Simulation summary

Crystal, Space group, Functional, Remark, Alloy formation enthalpy from the I-4 parent compounds Na2CdSnS4 and Na2CdSnSe4 [meV/atom]
Na2CdSnSe3S, P1, r²SCAN+D3(BJ), doubtful: it includes the strain energy of another functional's geometry, 0.528